Calculated properties

LiMg6GaO8 (P4/mmm, #123), -2% uniaxial strain along [110] by DFT (PBE) → volume per atom 9.4 Å3/atom
Pb3Hg2Te5 (C2/m), -1.2% biaxial strain in the (100) plane by DFT (PBE) → DOS within ~0.2 eV of EF 0.276 states/eV per atom
zinc(II) sulfide (P63/mmc, #194) by PET-OMat-S (machine-learned potential) → enthalpy of formation -0.48 eV per atom; vs experiment: ZnS (phase not stated): formation enthalpy -202.9 kJ/mol (298 K)
ordered WTe1.5S0.5, two-dimensional structure by DFT-LDA (remark: doubtful: it includes the strain energy of another functional's geometry) → enthalpy of formation -0.17 eV per atom
Co2Pt3Si10 (I4/mmm) by r2SCAN meta-GGA → DOS within ~0.4 eV of EF 0.169 states/eV per atom
Cr2Tl (I4/mmm, #139) by r2SCAN meta-GGA (remark: without LO-TO splitting) → highest optical phonon frequency at Γ 342 1/cm
MoW3S2Se6, sheet by DFT (PBE) (remark: doubtful) → ionization potential 5.13 eV
Ni2HfSnO6 (R3, #146) by LDA+U → largest local magnetic moment (spin contribution) 1.780 μB
La2MoN2O2 (P-6m2) by DFT (PBEsol) → density ρ 6.950 g/cm³, ⟨dNN⟩ 2.210 Å, lattice parameter along the a axis 3.480 Å, c-axis length 9.878 Å, average nearest-neighbor distance at the 6-coordinate La site 2.474 Å
ordered W0.5Mo0.5Te2 (P-6m2, #187) by r2SCAN meta-GGA (remark: doubtful: it includes the strain energy of another functional's geometry) → enthalpy of formation -0.21 eV per atom
Ga2Al4AsPSb4 (P3m1, #156), -2.4% biaxial strain in the (0001) plane by DFT (PBE) → strain perpendicular to the (0001) plane 1.196 %
InAlSb2 (P-4m2) by GW (G0W0 from PBE) → calculated lowest direct bandgap 1.139 eV
CdGe2Te3 (P-3m1, #164) by r2SCAN meta-GGA (remark: doubtful) → DOS within ~0.2 eV of EF 0.064 states/eV per atom
Lu4ErV2B7 (Cmmm, #65) by DFT (PBE) → lattice parameter along the a axis 8.361 Å, lattice parameter b 14.68 Å, c-axis length 3.519 Å
InScB2S6 (R-3, #148) by revTPSS → enthalpy of formation -0.76 eV per atom
CuPt-type GaAs0.5Sb0.5, +3% uniaxial strain along [0001] by DFT-LDA (remark: doubtful) → DOS within ~0.2 eV of EF 0.042 states/eV per atom